Ga5P2As3 (I-4m2) (-1.6% biaxial strain parallel to (001)) was studied in LDA (remark: doubtful), where its electron effective mass m* equals 0.07 m_0. ScInAl2N4 (I-4) was studied in LDA, where its electron effective mass m* equals 0.34 m_0. Within WC, GaAlO3 (Cm) is found to have an electron effective mass m* of 0.31 m_0. Within PBE+D3(BJ), SnSSe (Cm) (biaxially strained by +2% in the (001) plane, cell otherwise fixed) is found to have an electron effective mass m* of 0.35 m_0. Within optB88-vdW, Sr2ZrPbO6 (Fm-3m) (lattice fixed to that of Ba2ZrPbO6) is found to have an electron effective mass m* of 0.37 m_0. Within PBE, Cs4ZrSnI12 (R-3m) (+1.5% biaxial strain in the (11-20) plane) is found to have an electron effective mass m* of 0.49 m_0. ScTaO4 (Pbcn) was studied in PBE, where its electron effective mass m* equals 0.98 m_0. Within PBEsol, BaSrHfTiO6 (Pmmm) (+1% biaxial strain parallel to (100)) is found to have an electron effective mass m* of 0.63 m_0. Within PBEsol, MgZnSe2 (R3m) is found to have an electron effective mass m* of 0.13 m_0. CdGeBr6 (R3) was studied in LDA, where its electron effective mass m* equals 0.36 m_0. Rb4TiPtBr12 (P-3m1) was studied in PBEsol, where its electron effective mass m* equals 0.75 m_0. Within mBJ, ZnSiN2 (R3m) is found to have an electron effective mass m* of 0.29 m_0.